DFT results

Q: What does r2SCAN give for CuPdTi2 in I4/mmm?
A: The Drude plasma energy ħΩ_p is 5.12 eV, the rms band velocity at the Fermi level is 4.49 ×10⁵ m/s, the resistivity–mean free path product (ρλ) is 8.70 ×10⁻¹⁶ Ω m², the lowest plasma frequency ω_p is 5.07 eV, the max. plasma freq. is 5.23 eV and the product of bulk resistivity and mean free path (ρ_0λ) along the optimal axis is 8.61 ×10⁻¹⁶ Ω m².